crystal & space group & theory & volume [Å³/atom] \\
\hline
AlBi12O20 & I23 & r2SCAN meta-GGA & 16 \\
NbTaS & P4/nmm & vdW-DF3-opt2 & 17 \\